Computed values

Zr(GeH<sub>3</sub>)Cl<sub>3</sub>⁻(g) → ZrCl<sub>3</sub>⁻(g) + GeH<sub>3</sub>(g); ωB97M-V//ωB97X-D3(BJ) (remark: not checked against measurements; a ground state's spin is unsure); ΔE of dissociation at 0 K 2.78 eV
dissociation of AuCl<sub>2</sub>⁻ into AuCl and Cl⁻ in the gas phase; ωB97M-V//ωB97X-D3(BJ) (remark: not checked against measurements); ΔE of dissociation at 0 K 3.32 eV
Cl atom loss from the rearranged gas-phase SbH<sub>2</sub>Cl⁺ ion to give SbH<sub>2</sub>⁺; ωB97M-V//ωB97X-D3(BJ) (remark: not checked against measurements); ΔE of dissociation at 0 K 2.74 eV
dissociation of BF<sub>2</sub>I⁻ into BFI and F⁻ in the gas phase; ωB97M-V//ωB97X-D3(BJ) (remark: not checked against measurements); ΔE of dissociation at 0 K 4.07 eV
gas-phase dissociation GeMe3(NSi2H6)⁺ → GeMe2(NSi2H6) + CH3⁺; ωB97M-V//ωB97X-D3(BJ) (remark: not checked against measurements); ΔE of dissociation at 0 K 4.71 eV
WF<sub>2</sub>Cl<sub>2</sub>⁻ formation by gas-phase elimination of atomic F from WF<sub>3</sub>Cl<sub>2</sub>⁻; ωB97M-V//ωB97X-D3(BJ) (remark: not checked against measurements); ΔE of dissociation at 0 K 5.23 eV
gas-phase dissociation RuEt⁺ (rearranged) → Ru + C2H5⁺; ωB97M-V//ωB97X-D3(BJ) (remark: not checked against measurements; an atom's spin-orbit lowering may be too small); ΔE of dissociation at 0 K 3.61 eV
the gas-phase dissociation InCl(NH2)2⁺ → In(NH2)2⁺ + Cl; ωB97M-V//ωB97X-D3(BJ) (remark: not checked against measurements); ΔE of dissociation at 0 K 1.80 eV
gas-phase dissociation La(iPrCp)3⁻ (rearranged) → La(iPrCp)2⁻ + iPrCp; ωB97M-V//ωB97X-D3(BJ) (remark: not checked against measurements; a ground state's spin is unsure; spin-contaminated); ΔE of dissociation at 0 K 4.36 eV
GeH<sub>3</sub>(CF<sub>3</sub>)⁻(g) → GeH<sub>3</sub>⁻(g) + CF<sub>3</sub>(g); ωB97M-V//ωB97X-D3(BJ) (remark: not checked against measurements; the ion is at best metastable); ΔE of dissociation at 0 K 1.33 eV
gas-phase dissociation InMe3(C2H4)⁻ → InMe2(C2H4) + CH3⁻; ωB97M-V//ωB97X-D3(BJ) (remark: not checked against measurements); ΔE of dissociation at 0 K 3.00 eV
gas-phase dissociation Te(vinyl)Cl⁻ → Te(vinyl) + Cl⁻; ωB97M-V//ωB97X-D3(BJ) (remark: not checked against measurements); ΔE of dissociation at 0 K 0.62 eV